Simulation summary

a-In–Ga–Zn–O with cation ratio In:Ga:Zn = 2:1:2, O atom (bonded to 1 In and 2 Zn; 3.71 Å from the defect) at an O vacancy (charge 0; the missing O was bonded to 1 In and 3 Zn; nearest metals Zn at 1.5 Å, Zn at 1.6 Å, In at 2.0 Å, Zn at 3.1 Å and Ga at 3.6 Å); r2SCAN (remark: not checked against measurements; a learned potential made the glass; with the core hole its sign may differ); initial-state O 1s binding-energy shift (relative to its element's mean in the defect-free film) -1.06 eV; initial-state O 1s binding-energy shift (relative to the same atom without the defect) -0.18 eV
epitaxial Ir strained to the in-plane lattice of Ta(110); r²SCAN+rVV10 (remark: this method missed its lab check on wetting); energy per atom to add monolayer 1 from the unstrained bulk metal (negative if it wets) -0.55 eV; energy per atom to add monolayer 2 from the unstrained bulk metal 0.84 eV; energy per atom to add monolayer 3 from the unstrained bulk metal 0.39 eV; change in surface energy from the first monolayer, against the bulk metal -1.15 J/m²; binding energy per atom of the first monolayer against free atoms (positive if bound) 8.13 eV; energy per atom to bury the first monolayer under the substrate's top layer 0.02 eV
MgO(100) at zero adsorbate coverage, reaction Mg(CH3COO)* + CH3COOH(g) → Mg(CH3COO)2* + H* (on O) at a top Mg atom (originally bonded to 5 O), 1.41 nm² surface cell; rev-vdW-DF2//r²SCAN+rVV10 (remark: not checked against measurements; a state may be metastable); reaction energy of the ligand's uptake -0.76 eV
a-In–Ga–Zn–O with cation ratio In:Ga:Zn = 10:1:1, 13 O atoms (those within 4 Å of the defect) at interstitial H (charge -1; as H on metal; nearest metals In at 1.8 Å, In at 2.1 Å, In at 2.9 Å, In at 2.9 Å and In at 3.2 Å); r2SCAN (remark: not checked against measurements; a learned potential made the glass; usually not the lowest form at this charge; without the cell's charged background, about 0.2 eV higher per unit of positive charge); mean initial-state O 1s binding-energy shift (relative to the same atoms without the defect) 0.09 eV
Al-doped rutile TiO2 with 2 Al replacing Ti and 1 O vacancy per 16 formula units, lowest arrangement found, (001) film clamped to the lattice of RuO2, space group Fmm2, the ideal rutile cell's axes a ≤ b, single domain at 0 K and fixed strain; r²SCAN+rVV10 with PBEsol's Born charges and ε∞ (remark: this method missed its lab check; the rutile cell can't hold a distortion that may lower it; functionals disagree over twofold along one direction; functionals disagree on whether it's polar; the cell is polar, so this may be a frozen ferroelectric's response; undoped rutile TiO2 comes out much too soft); mean static permittivity 153; static permittivity normal to the film 323; static permittivity along a 67.3; static permittivity along b 67.3; static permittivity along c 323
rutile germanium dioxide [P42/mnm], interstitial carbon (C_{i}), lowest-energy state along the hop path; HSE06 (remark: not checked against measurements); relaxation volume (charge +4, Fermi level at the valence band top) 16.5 Å³; relaxation volume (charge +4, Fermi level at the conduction band bottom) 50.3 Å³
a 2-atom W cluster on TiN(111), with a full layer of F in the places of the next N, unreacted with the surface; PBEsol (remark: the same calculation in r2SCAN+rVV10 missed its lab check; rests on an intact structure that is metastable against reacting with the surface; an idealized termination; the flat form isn't level); energy of the heaped or upright form less the flat-lying form -0.01 eV
low-density a-InGaZnO4 (ρ = 4.75 g/cm³), O atom (neighbours Zn at 1.92 Å (which has 4 O), In at 2.09 Å (4 O), In at 2.45 Å (6 O), In at 2.48 Å (5 O); 2.73 Å from the defect) at an O vacancy (charge +2; the missing O was bonded to 2 In and 1 Zn; nearest metals In at 2.2 Å, Zn at 2.3 Å, In at 2.4 Å, Ga at 3.2 Å and In at 3.5 Å), 1 eV smearing, energy calibration from the experimental ZnO peak position; r²SCAN with a full core hole (remark: such values missed their lab check; a learned potential made the glass; includes a lasting rearrangement of the glass); onset of the O K-edge absorption (where the cross-section reaches 0.25 Mb) 529.89 eV; centroid of the O K-edge absorption (over 528 to 548 eV) 538.09 eV; peak energy of the O K-edge absorption (1st of 5 peaks) 530.3 eV; peak energy of the O K-edge absorption (2nd of 5 peaks) 532.7 eV; peak energy of the O K-edge absorption (3rd of 5 peaks) 535.9 eV; peak energy of the O K-edge absorption (4th of 5 peaks) 538.4 eV
Ru2Al3 [I4/mmm], Os2Al3 prototype, [001] tensile loading, all other stresses zero; r2SCAN; transverse strain (perpendicular to the load and to [100], at 15% tensile strain) -3.2 %; transverse strain (perpendicular to the load and to [100], at 16.2% tensile strain) -3.2 %; transverse strain (perpendicular to the load and to [100], at 17.5% tensile strain) -3.4 %; transverse strain (perpendicular to the load and to [100], at 20% tensile strain) -3.4 %
the reaction HCl* + O* → OH* + Cl* on Si-terminated PtSi(011) (axes b < a < c); rev-vdW-DF2 (remark: this method missed its lab check; the surface itself rearranges; no saddle, as the path falls straight to the products; the top lies below the separated reactants or products); energy of the proposed path's top above the separately adsorbed reactants -0.30 eV
the gas-phase reaction H2O + Si(NH2)4 → NH3 + Si(OH)(NH2)3, second reactant: a molecular model of an amino group; surface modeled: silicon nitride; transition-state theory with Eckart tunneling on ωB97M-V//ωB97X-D3(BJ) (remark: not checked against measurements); log10 of the rate constant in cm³ molecule⁻¹ s⁻¹ (100 °C, high-pressure limit) -23.7; log10 of the rate constant in cm³ molecule⁻¹ s⁻¹ (200 °C, high-pressure limit) -21.6; log10 of the rate constant in cm³ molecule⁻¹ s⁻¹ (300 °C, high-pressure limit) -20.1; log10 of the rate constant in cm³ molecule⁻¹ s⁻¹ (400 °C, high-pressure limit) -19.0
gas-phase negative ion formation via e⁻ + SiH2(AsH3) → SiH(AsH3)⁻ + H; PBE0-D3(BJ)//ωB97X-D3(BJ) (remark: not checked against measurements; a ground state's spin is unsure); thermochemical threshold energy at 0 K 2.39 eV
tantalum hemicarbide (Ta2C) [P-3m1], interstitial copper diffusion; RPBE on r²SCAN geometries (remark: not checked against measurements); migration barrier (within the (001) plane) 3.15 eV; upper bound on the migration barrier (in all three dimensions) 4.24 eV; solution energy at the highest saddle (against bulk Cu) 7.34 eV
O⁺ + Cl + 2e⁻ channel of gas-phase ClO electron ionization; ωB97M-V//ωB97X-D3(BJ) (remark: not checked against measurements; unsure, as CCSD(T) disagrees); thermochemical threshold energy at 0 K 16.57 eV
CHC(C)O/Ru(10-15); r²SCAN+rVV10//rev-vdW-DF2 (remark: the same calculation in rev-vdW-DF2 missed its lab check); formation energy (against CH4(g), H2O(g) and H2(g)) 3.35 eV
TaCl5 adsorbed on Cl-terminated Ge(100)-(2×1) with one Cl per dimer atom, adsorbed without dissociation, 0.78/nm²; r²SCAN+rVV10; deformation energy of the surface 0.23 eV; deformation energy of the adsorbate 0.22 eV; interaction energy of the deformed adsorbate and surface -0.86 eV; nonlocal dispersion term of the adsorption energy -0.47 eV; zero-point energy change on adsorption 0.02 eV; highest harmonic wavenumber of the adsorbate 416 cm-1
alpha-Rh2As; r²SCAN + spin-orbit coupling (remark: not checked against measurements); ballistic conductance per area (across the (001) plane) 0.746 ×10¹⁵ S/m²; ballistic conductance per area (across the (110) plane) 0.708 ×10¹⁵ S/m²; ballistic conductance per area (across the (111) plane) 0.721 ×10¹⁵ S/m²; ballistic conductance per area (mean over all planes) 0.722 ×10¹⁵ S/m²
perovskite BaTiO3 with 3 Zr for Ti in 8 formula units, one quasi-random cell, stress-free, space group Cm, pseudocubic axes a ≤ b ≤ c; PBEsol (remark: not checked against measurements; includes local shifts around the defects); mean polar displacement of Ti along a 0.054 Å; mean polar displacement of Ti along b 0.133 Å; mean polar displacement of Ti along c 0.133 Å
Y_Hf–V_O pair at the 180° (010) DW in polar o-phase HfO2 (Pca2_1), opposite sign of tetragonal distortion in the two domains, no polar-layer offset, local Pbca structure, defect of charge +1 at fractional coordinates (0, 0, 0) and (0.25, -0.25, 0.25) of the paraelectric parent, 3-coordinated oxygen site, wall area 53 Å² per defect, oxygen crosses the cation plane as the wall moves; LDA on r²SCAN+rVV10 geometries (remark: not checked against measurements; uncorrected for its images' field, which can attract the wall); barrier for the wall to step through the defect (easier direction) 0.883 eV; barrier for the wall to step through the defect (harder direction) 0.984 eV; highest overall climb for the wall to pass the defect (easier direction) 0.957 eV; highest overall climb for the wall to pass the defect (harder direction) 0.984 eV
w-indium nitride, interstitial arsenic (As_{i}); HSE06 + a hydrogenic model with r²SCAN's band mass (remark: an unsure finite-size correction; a lower state may be missing; this method missed its lab check); transition level above valence band (+3/+2) 0.63 eV; transition level below conduction band (+3/+2) 0.05 eV; transition level above valence band (+2/+1) 0.66 eV; transition level below conduction band (+2/+1) 0.02 eV; transition level above valence band (+1/0) 0.68 eV; transition level below conduction band (+1/0) 0.00 eV
bare (001) surface of C54-TiSi2, C atom (bonded to 3 H and In, and to Ti of the surface) of intact adsorbed InMe3, adsorbed at an areal density of 0.64/nm²; r²SCAN ΔSCF on r²SCAN+rVV10 geometries (remark: its lab check passed, but had no case like this; the thin slab distorts; the surface is metastable, as it has a lower form; at best metastable, as a reacted form is lower); core-level C 1s binding energy (from the Fermi level, calibrated to one measured line) 283.57 eV
an isolated pair of neutral S and Zn atoms, lowest electronic state found, relative to the separate atoms; scalar-relativistic LDA (remark: not checked against measurements); interaction energy (0.2 Å apart) 9074.3 eV; interaction energy (0.25 Å apart) 5663.0 eV; interaction energy (0.3 Å apart) 3669.0 eV; interaction energy (0.35 Å apart) 2459.9 eV; interaction energy (0.4 Å apart) 1715.6 eV; interaction energy (0.45 Å apart) 1243.0 eV
wurtzite GaN doped with Zn on 12.5% of cation sites and charge-compensated by vacancies on 4.17% of the N sites, fully relaxed, one Ga42Zn6N46 SQS, lowest unconstrained polarization switching pathway found for 48 f.u.; LDA (remark: not checked against measurements); switching barrier 105.0 meV per formula unit
LuCoGe2 [Cmcm], r2SCAN-relaxed structure, a < c < b; HSE06; mean Fermi velocity 7.94 ×10⁵ m/s